Simulation summary

Formula  Symmetry  Case  Theory  Result
AlInY  P63/mmc, #194  -  LDA  DOS within ~0.2 eV of E_F 0.404 states/eV per atom
BiO12Y6  R-3, #148  -1.6% strain applied along the [0001] axis  MACE-MPA-0 (machine-learned potential)  mean atomic volume 14.3 Å^3/atom
wurtzite TeZn  -  +1.5% strain applied along the [11-20] axis  r²SCAN  strain energy 1.271 meV/atom; uniaxial stress σ (positive in tension) 0.999 GPa
LiZrPtIn  F-43m  -  AM05  average electron effective mass 1.34 m₀